First-principles data

LaYAgZn in P4mm, #99 was studied in SCAN+rVV10 (remark: doubtful: the cell isn't fully relaxed), where its cell volume per atom equals 24.5 Å^3/atom.
Within PBEsol, LiCuGa2Se4 in I-42m is found to have a cell volume per atom of 22.0 Å^3/atom.
stannite Ag2CoSnS4 ((100) plane strained biaxially by +1.6%) was studied in r²SCAN, where its cell volume per atom equals 22.6 Å^3/atom.
Within HSE06, BaLaNi2Bi2 in P-3m1, #164 is found to have a cell volume per atom of 27.2 Å^3/atom.
Within HSE06, AgCuAl2S2Te2 in C2, #5 is found to have a cell volume per atom of 24.4 Å^3/atom.
HfPt2 in I4/mmm, #139 was studied in r²SCAN, where its cell volume per atom equals 17.2 Å^3/atom.
Be2ZnCdSe4 in I-4, #82 was studied in mBEEF, where its cell volume per atom equals 21.1 Å^3/atom.
Mg2ZnSSe2 in Imm2, #44 was studied in r2SCAN+SOC, where its cell volume per atom equals 23.9 Å^3/atom.
Pd4ZnGaP in P4/mmm, #123 was studied in r2SCAN+D3(BJ), where its cell volume per atom equals 14.5 Å^3/atom.
Within r²SCAN, ZrMo5C6 in P4/mmm, #123 is found to have a cell volume per atom of 10.8 Å^3/atom.
Within r²SCAN, V2Ru3 in I4/mmm, #139 is found to have a cell volume per atom of 13.6 Å^3/atom.
Within MS2, LiTaOsSi in F-43m, #216 is found to have a cell volume per atom of 13.6 Å^3/atom.